Computed values

Task: estimate the r2SCAN+U result for Fe2 Ge1 Li4 Mn9 O16 in P-4m2.
Answer: density 4.06 g/cm^3 and signed distance to the hull of all other phases (positive above) 44 meV/atom

Task: estimate the r2SCAN meta-GGA result for Mg2Sc2O5 (magnesium scandium oxide) in Cmcm.
Answer: V/N 10.4 Å³/atom

Q: What does r2SCAN+U give for Mn6W2O9 (manganese tungsten oxide) in P-31m?
A: The shear modulus of elasticity is 59 GPa and the Young modulus is 155 GPa.

Q: What does r2SCAN meta-GGA give for the (110) face of VRuAs (vanadium ruthenium arsenide) in F-43m?
A: The WF is 4.24 eV.

Task: estimate the HSE06 hybrid DFT result for Cs3MgInSn3 intermetallic in P21/m.
Answer: theoretical direct band gap 1.37 eV and theoretical band-gap energy (incl. SOC) 1.31 eV

Task: estimate the r2SCAN+U result for V4WO9 (vanadium tungsten oxide) in P-1.
Answer: energy gain of the most stable altermagnetic configuration over the lowest non-altermagnetic one -0.7 meV per magnetic atom

Task: estimate the HSE06 hybrid DFT result for Be4Ni3Al5O16 (beryllium nickel aluminum oxide) in P1.
Answer: theoretical direct band gap 2.18 eV, density 4.34 g/cm^3 and signed distance to the hull of all other phases (positive above) 48 meV/atom

Q: What does r2SCAN+D4 give for As4 Ge1 Te7 in P-3m1?
A: The density is 6.26 g/cm^3 and the signed distance to the hull of all other phases (positive above) is 27 meV/atom.